ZrTe3, neutral Te vacancy (next to 4 Zr) in a sheet, 32-atom cell
functional: r2SCAN
thickness d from the bottommost to the topmost atom: 6.851 Å
average outward relaxation of the first-neighbor shell around the defect: 0.188 Å
maximum displacement of a host atom from its unrelaxed position: 0.215 Å

Bi2PdY6(10-10) slab in P-62m, No. 189, t_film = 21.7 Å
functional: HSE06
near-Fermi-level density of states (DOS, window half-width ≈ 0.2 eV): 0.840 states/eV per atom

SnS2 in R-3m, Mn substituting for Sn (site 2 of 2), 1 in 12
functional: LDA
total magnetization of the cell: 3 μB
maximum atom-resolved spin moment: 2.962 μB

Ge2Pt5Si3Ti5 in Imm2, No. 44, Ge_{Si}^0 (site 2 of 2), 30-site supercell
functional: HSE06
calculated largest energy gap near the Fermi level: 1.664 eV
calculated energy gap between occupied and unoccupied states: 1.664 eV